| Compound | System | Method | Remark | Result |
|---|---|---|---|---|
| pair of neutral Cd and I atoms in vacuum | zero of energy at infinitely separated atoms, lowest electronic state obtained | scalar-relativistic LDA | not checked against measurements | interaction energy (0.35 Å apart) 9329.3 eV; interaction energy (0.4 Å apart) 6496.4 eV; interaction energy (0.45 Å apart) 4714.6 eV; interaction energy (0.5 Å apart) 3498.2 eV; interaction energy (0.6 Å apart) 1980.4 eV; interaction energy (0.7 Å apart) 1152.6 eV |
| gaseous Mo(NHSi(OSiH3)3)(OH)F4 | - | ωB97X-D3(BJ) | - | dipole moment 6.32 D |
| 4H-SiC | nitrogen-silicon pair (N_i–Si_C), 4H polytype, charge +1, on the C site with 4 Si at 1.88 to 1.90 Å, atom: C with 5 Si at 1.95 to 2.10 Å, 2.1 Å from the defect | HSE06 ΔSCF on r2SCAN geometries | such values missed their lab check | core-level C 1s binding-energy shift (relative to the same site in the perfect crystal) 1.65 eV; core-level C 1s binding-energy shift (relative to the mean over C's sites in the perfect crystal) 1.62 eV |
| SiH3SiH2 adsorbed on (CH3)3CN-precovered Mo(110) with 2.9 (CH3)3CN per nm² | in-plane cell area 1.75 nm² | rev-vdW-DF2 | an adsorbed state may be short-lived | net Bader charge on the adsorbate -0.58 e; work function change on adsorption 0.11 eV; highest harmonic wavenumber of the adsorbate 2144 cm-1 |
| one N atom replacing one O atom in a-InGaZnO4 | fourfold O site in the pristine host, with Zn at 1.91 Å and In at 2.16, 2.16 and 2.29 Å | DD-PBE0 | a learned potential made the glass; not checked against measurements, and a related check on crystals missed; one site in one model | transition level below conduction band (+1/-1) 1.58 eV; transition level above valence band (+1/-1) 1.85 eV |
| bare Cu(111) | reaction Si2Cl6 → Si2Cl5* + Cl* at a full inhibitor layer of butanethiol (bound by BuSH → C4H9S* + ½ H2; 6.1 per nm²), less one molecule per cell,, 1.48 nm² cell | r2SCAN+rVV10 | the inhibitors move aside, over an unknown barrier | reacting Si-Cl distance at the transition state (shorter of two) 2.06 Å; reacting Si-Cl distance at the transition state (longer of two) 2.22 Å; reacting Si-Cu distance at the transition state 2.71 Å; reacting Cl-Cu distance at the transition state 3.05 Å |
| Ru at the Mo(110)/TiN(001) coincidence interface | lowest-energy site, one solute atom per 0.84 nm², 12:10 surface unit cell match, twist angle 26.2°, TiN strain -1.9% and -4.1% | DFT (r2SCAN) | an idealized interface, with no sites tried inside the TiN | shortest Ru-N distance from the solute 2.10 Å; shortest Ru-Mo distance from the solute 2.61 Å; shortest Ru-Ti distance from the solute 2.72 Å; Bader charge of the Ru solute -0.73 e; Voronoi volume of the Ru solute 16.2 Å³ |
| saddle point on the gas-phase reaction path from SiCl3(CH2CH2CH3) + SiH(OSiH3)3 to Si(OSiH3)3(SiCl2(CH2CH2CH3)) + HCl | singlet path; second reactant: a molecular model of a hydride; surface modeled: silica | ωB97X-D3(BJ) | - | magnitude of the imaginary frequency 895 cm-1; Si-H distance (additional bond between the two reactants) 1.66 Å; Si-H Mayer bond order (additional bond between the two reactants) 0.33; total Hirshfeld charge on the first reactant's atoms -0.08 e |
| gas-phase reaction InF3(C2H4) → InF3 + C2H4 | - | a collision-limit estimate on ωB97M-V//PBE0-D3(BJ) | not checked against measurements | log10 of an upper bound on the high-pressure rate constant in s⁻¹ (200 °C) 7.8; log10 of an upper bound on the high-pressure rate constant in s⁻¹ (300 °C) 9.2; log10 of an upper bound on the high-pressure rate constant in s⁻¹ (400 °C) 10.2 |
| gas-phase reaction CoCp2 + Si(OH)(NH2)3 → Co(OSi(NH2)3)Cp + CpH | second reactant: a molecular model of a silanol on nitride; surface modeled: silicon nitride | PW6B95-D3(BJ)//ωB97X-D3(BJ) | not checked against measurements; the new group bends back onto the metal, which a surface may not allow; a ground state's spin is unsure | reaction enthalpy at 298 K 55.5 kJ/mol |
| amorphous indium gallium zinc oxide with an atomic ratio of In:Ga:Zn = 2:3:1 | Ga atom (bonded to 5 O; 3.39 Å from the defect) at an O vacancy holding one H (charge -1; as H on metal; the missing O was bonded to 1 In, 2 Ga and 1 Zn; nearest metals Zn at 1.5 Å, Ga at 1.8 Å, Ga at 2.1 Å, Zn at 2.6 Å and In at 3.6 Å) | DFT (r2SCAN) | such values missed their lab check; a learned potential made the glass; metals trap two of the electrons, and in HSE06 such forms are almost never as stable as charge +1 | quadrupole coupling C_Q of ⁷¹Ga -28.7 MHz; field-gradient asymmetry η 0.72 |
| amorphous In-Ga oxide (In:Ga = 3:1) | O atom (bonded to 3 In and 1 Ga; 2.48 Å from the defect) at interstitial H (charge -1; as H on metal; nearest metals In at 1.8 Å, In at 1.9 Å, Ga at 2.8 Å, Ga at 3.2 Å and In at 3.5 Å) | HSE06 on r2SCAN geometries | such values missed their lab check; a learned potential made the glass; usually not the lowest form at this charge | quadrupole coupling C_Q of ¹⁷O 2.48 MHz |